Calculated properties

When MoPt2Si3 (Pmc2_1, No. 26) is calculated with PBEsol+DMFT, the long-time d-shell moment in the paramagnet (maximum over sites) is 0.080 μB, the largest instantaneous d-shell magnetic moment is 1.679 μB and the quasiparticle mass enhancement factor m*/mb is 1.038.

We ran PBEsol+DMFT on LaNi4Cu (P-6m2) and found that its long-time d-shell moment in the paramagnet (maximum over sites) is 0.171 μB and its largest instantaneous d-shell magnetic moment is 1.019 μB.

When TiMnCoGe (F-43m, No. 216) is calculated with PBEsol+DMFT, the long-time d-shell moment in the paramagnet (maximum over sites) is 0.070 μB and the largest instantaneous d-shell magnetic moment is 1.776 μB.

When Hf3Ti4N7 (R3m, No. 160) is calculated with PBEsol+DMFT, the long-time d-shell moment in the paramagnet (maximum over sites) is 0.106 μB and the largest instantaneous d-shell magnetic moment is 1.456 μB.

When substitutional Ti on the Cr site in rock-salt chromium mononitride (1 in 16) is calculated with PBEsol+DMFT (remark: not the ground state), the long-time d-shell moment in the paramagnet (maximum over sites) is 2.657 μB and the largest instantaneous d-shell magnetic moment is 2.918 μB.

When a (001) slab of CrSbSe (P2_13, No. 198) (12.6 Å film) is calculated with PBEsol+DMFT, the long-time d-shell moment in the paramagnet (maximum over sites) is 3.921 μB and the largest instantaneous d-shell magnetic moment is 4.061 μB.

We ran PBEsol+DMFT on a 2D form of TiV2Se6 (C2/m, No. 12) (1 layer) and found that its long-time d-shell moment in the paramagnet (maximum over sites) is 0.855 μB, its largest instantaneous d-shell magnetic moment is 1.985 μB and its quasiparticle mass enhancement factor m*/mb is 1.797.

We ran PBEsol+DMFT on a (010) film of WIrCo2 (about 9 Å thick ({10-10} on the underlying hexagonal axes), with Ru for the outermost Ir) and found that its long-time d-shell moment in the paramagnet (maximum over sites) is 0.394 μB, its largest instantaneous d-shell magnetic moment is 1.594 μB and its quasiparticle mass enhancement factor m*/mb is 1.443.

We ran PBEsol+DMFT on a neutral vacant Zr site in ZrMoO4 (Cmmm, No. 65) (24-atom cell) and found that its long-time d-shell moment in the paramagnet (maximum over sites) is 0.949 μB and its largest instantaneous d-shell magnetic moment is 1.678 μB.

We ran PBEsol+DMFT on the (100) surface of Co2Pt5Ni3 (C2/m) (8.1 Å film) and found that its long-time d-shell moment in the paramagnet (maximum over sites) is 1.723 μB, its largest instantaneous d-shell magnetic moment is 1.953 μB and its quasiparticle mass enhancement factor m*/mb is 3.123.

We ran PBEsol+DMFT on V4ZnC2S (P-6m2, No. 187) and found that its long-time d-shell moment in the paramagnet (maximum over sites) is 0.177 μB, its largest instantaneous d-shell magnetic moment is 1.812 μB and its quasiparticle mass enhancement factor m*/mb is 1.231.

We ran PBEsol+DMFT on the (010) surface of TiAl5 (C2/m) (12.8 Å film) and found that its long-time d-shell moment in the paramagnet (maximum over sites) is 0.255 μB, its largest instantaneous d-shell magnetic moment is 1.686 μB and its quasiparticle mass enhancement factor m*/mb is 1.149.

We ran PBEsol+DMFT on VCrPd14 (P4/mmm, No. 123) and found that its long-time d-shell moment in the paramagnet (maximum over sites) is 4.149 μB and its largest instantaneous d-shell magnetic moment is 4.266 μB.

We ran PBEsol+DMFT on substitutional S on the O site (site 3 of 3) in huntite-type LaFe3B4O12 (8.33% S) (remark: not the ground state) and found that its long-time d-shell moment in the paramagnet (maximum over sites) is 4.759 μB and its largest instantaneous d-shell magnetic moment is 4.781 μB.

We ran PBEsol+DMFT on Mo3VSe7Te (P3m1, No. 156) and found that its long-time d-shell moment in the paramagnet (maximum over sites) is 0.605 μB and its largest instantaneous d-shell magnetic moment is 1.889 μB.

When the (001) surface of Mg2Ni4C (I41/amd) (5.6 Å film) is calculated with PBEsol+DMFT, the long-time d-shell moment in the paramagnet (maximum over sites) is 0.107 μB, the largest instantaneous d-shell magnetic moment is 0.996 μB and the quasiparticle mass enhancement factor m*/mb is 1.283.